Calculated properties

Compound & Symmetry & System & Method & Result \\
\hline
Yb$_{2}$O$_{2}$Te & P-3m1, trigonal & at 3 GPa & PET-OMat-S (machine-learned potential) & G$_{VRH}$ 60.64 GPa; Hill Young's modulus E$_{H}$ 154.8 GPa; elastic stiffness c11 179.7 GPa; elastic stiffness c12 84.19 GPa; elastic stiffness c13 74.87 GPa; elastic stiffness c33 214.5 GPa \\
chromium titanium telluride (CrTi$_{2}$Te$_{4}$) & C2/m, monoclinic & uud state & r2SCAN meta-GGA & net magnetization 0.1 Bohr magnetons per atom \\
ordered ScTe$_{0.5}$S$_{0.5}$ & P4/mmm, tetragonal & - & HSE12 & calculated band gap E$_{g}$ 0.0 eV \\
Na4BaAs2 & R-3m & +3% biaxial strain in the (10-10) plane, other dimensions held & HLE16 & electron effective mass m* 0.18 mₑ \\